r²SCAN gives Ru2Rh3Pt2 (C2/m) an a-axis length of 8.590 Å, a cell parameter along the b axis of 3.818 Å, a lattice constant c of 6.068 Å, a mass density of 15.18 g/cm^3, a nearest-neighbor distance averaged over all atoms of 2.671 Å and a conventional unit-cell parameter β of 97.99 deg.
HSE12 gives a slab cut parallel to the (110) plane of BiPdCa (thickness of about 7 Å, with substitution of the outermost Ca by La) a DOS near E_F (about ±0.2 eV) of 0.450 states/eV per atom.
MS-B86bl predicts that a neutral missing Cs atom in ordered Cs₀.₅Li₀.₅I (Immm, no. 71) (32-atom cell, μ_i = μ_i(pure element)) (remark: doubtful: it includes the strain energy of another functional's geometry) has a defect formation energy of 4.12 eV.
PET-OMAD-S (machine-learned potential) gives W₄TaTi (Cmmm, no. 65) a bulk modulus B of 231 GPa.
MVS gives chalcopyrite CdSnP2 (I-42d) a computed largest E_g near the Fermi energy of 1.652 eV and a computed gap between the highest occupied and lowest unoccupied levels of 1.652 eV. In experiments on it, the band gap is 1.23 eV (77 K, direct, A transition, photoluminescence).
r²SCAN gives TaNb3P4 (Cm) a mass density of 7.865 g/cm^3, a nearest-neighbor distance averaged over all atoms of 2.508 Å, an a-axis length of 6.397 Å, a cell parameter along the b axis of 8.654 Å, a lattice constant c of 4.729 Å and a conventional unit-cell parameter β of 109.7 deg.
PET-MAD-S 1.6 (machine-learned potential) predicts that Ga₃InN₂Sb₂ (R3m, no. 160) has an arithmetic mean of the Voigt and Reuss shear moduli of 22.61 GPa, a Young's modulus (Voigt–Reuss–Hill average) of 61.41 GPa, a single-crystal elastic constant C11 of 90.11 GPa, a single-crystal elastic constant C12 of 59.35 GPa, a single-crystal elastic constant C13 of 53.18 GPa and a single-crystal elastic constant C33 of 149.3 GPa.
SCAN+rVV10 predicts that a neutral missing Ni atom in Ni₂MgCa₂ (P4/mbm, no. 127) (supercell of 30 atoms) has a DOS near E_F (about ±0.4 eV) of 0.619 states/eV per atom.
AM05 predicts that the (112̄0) surface plane of RhLa₂Se (R3̄m, no. 166) (8.2 Å thick film) has an electron work function of 2.62 eV.
r²SCAN predicts that the (112̄0) surface plane of MnLaSbO₆ (P312, no. 149) (10.2 Å thick film) has a surface energy per unit area of 1.38 J m⁻².
PBEsol gives the (010) surface plane of Ga₃InCu (P2₁/m, no. 11) (7.8 Å thick film) an electron work function of 4.33 eV.
HISS predicts that the (010) surface plane of CuP₄ (P2₁/c, no. 14) (4.8 Å thick film) has a DOS near E_F (about ±0.2 eV) of 0.302 states/eV per atom.
PBEsol predicts that the (101) surface of CoPd4Al5 (P4/mmm) (11.6 Å film) has a nearest-neighbor distance averaged over all atoms of 2.519 Å, a film thickness (nucleus to nucleus) of 11.00 Å and a shortest nearest-neighbor distance of 2.334 Å.
PBEsol predicts that the (100) surface plane of SnK₂Br₄ (C2/m, no. 12) (12.4 Å thick film) has an E_vac − E_CBM of 3.44 eV.
LDA gives a neutral missing Au atom in CuAuY₂Si₂ (P6̄m2, no. 187) (supercell of 24 atoms) a DOS near E_F (about ±0.4 eV) of 0.483 states/eV per atom.
HSE12s predicts that AuAgTa₄ (P1, no. 1) (remark: doubtful: it includes the strain energy of another functional's geometry) has a ΔH_mix relative to Ta₂Au (C2/m) and Ta₂Ag (C2/m) of 0.239 meV/atom.